First-principles data

- AlBeInTe4 (I-4): MACE-MPA-0 (machine-learned potential) elastic modulus C44 28.28 GPa, frequency of the highest optical mode at Γ in the computed cell 451.2 cm-1, polycrystalline Poisson's ratio ν (Hill average) 0.272, vL (polycrystal) 3.557 km/s, speed of sound (shear waves, polycrystal) 1.990 km/s, elastic-constant Debye temperature TD 208.3 K
- B2 CoGa (Pm-3m), at 9 GPa: DFT (r2SCAN) elastic modulus C44 147.9 GPa, polycrystalline Poisson's ratio ν (Hill average) 0.324, vL (polycrystal) 6.204 km/s, speed of sound (shear waves, polycrystal) 3.166 km/s, elastic-constant Debye temperature TD 474.4 K
- Ag3CuS2 (R-3m): DFT-LDA elastic modulus C44 -5.21 GPa
- BiSbTl2 (I-42d): MACE-MPA-0 (machine-learned potential) elastic modulus C44 8.86 GPa, polycrystalline Poisson's ratio ν (Hill average) 0.388, vL (polycrystal) 2.307 km/s, speed of sound (shear waves, polycrystal) 0.986 km/s, elastic-constant Debye temperature TD 97.07 K